First-principles data

Calculations on the reaction O-H* + MoCl5 → O-MoCl4* + HCl at a full inhibitor layer of trimethoxy(phenyl)silane (bound by SiPh(OMe)3 + H* → SiC8H11O2* + CH4O; 2.1 per nm²) on amorphous SiO2 with 4.1 OH per nm² (1.45 nm² cell, gas at 10 Pa) with transition-state theory on HSE06-D3(BJ)//r2SCAN+rVV10 (remark: not checked against measurements; an unconfirmed saddle; one patch of a glass that a learned potential made; the slab has a lower form; with estimated vibrations) yield a Arrhenius activation energy of the reaction from the adsorbed state (400 °C) of 0.87 eV, a log10 of the rate constant of the reaction from the adsorbed state in s⁻¹ (400 °C) of 5.3 and a log10 of the reaction probability per collision (400 °C) of -6.3.
With transition-state theory on r2SCAN+rVV10, we obtain for the reaction N-H* + AlMe2(OiPr) → N-AlMe2* + iPrOH (AlMe2(OiPr) = isopropoxodimethylaluminium) on a-Si3N4 with 4.3 NH2/nm² and 4.3 NH/nm² (1.16 nm² slab cell, gas phase at 10 Pa) (remark: this method missed its lab check on sticking probabilities; a lower path may exist; its edge-sharing tetrahedra may be unusually reactive; one patch of a glass that a learned potential made; the slab has a lower form) a Arrhenius activation energy of the reaction from the adsorbed state (250 °C) of 0.54 eV, a log10 of the prefactor of the reaction from the adsorbed state in s⁻¹ (250 °C) of 12.5, a log10 of the rate constant of the reaction from the adsorbed state in s⁻¹ (250 °C) of 7.3, a log10 of the reverse rate constant in s⁻¹ (250 °C) of 10.4 and a log10 of the reaction probability per collision (250 °C) of 0.0.
With transition-state theory on r2SCAN+rVV10, we obtain for the reaction Mo(PhEt)2 → C16H19Mo* + H* (by C-H scission; Mo(PhEt)2 = bis(ethylbenzene)molybdenum) at a full inhibitor layer of butanal (bound by butanal → C4H7O* + ½ H2; 4.0 per nm²), less one molecule per cell, on bare W(110) (1.48 nm² cell, gas at 10 Pa) (remark: not checked against measurements; with estimated vibrations) a Arrhenius activation energy of the reaction from the adsorbed state (250 °C) of 0.38 eV, a log10 of the prefactor of the reaction from the adsorbed state in s⁻¹ (250 °C) of 11.6, a log10 of the rate constant of the reaction from the adsorbed state in s⁻¹ (250 °C) of 8.0, a log10 of the reverse rate constant in s⁻¹ (250 °C) of 3.2 and a log10 of the reaction probability per collision (250 °C) of -0.8.